β-Si3N4 [P63/m], interstitial C, charge +1, C1 symmetry by HSE06 at r2SCAN's lattice => shortest C–N bond length at the defect 1.361 angstrom